Simulation summary

Within HSE06, α-BiB3O6 (C2) is found to have a calculated minimum direct band gap of 5.81 eV. kesterite Cu2ZnGeS4 (I-4) (on the r2SCAN structure) was studied in LC-ωPBE, where its calculated minimum direct band gap equals 6.74 eV. In the lab, Cu2ZnGeS4 (I-4) shows a band gap of 1.85 eV (kesterite, direct).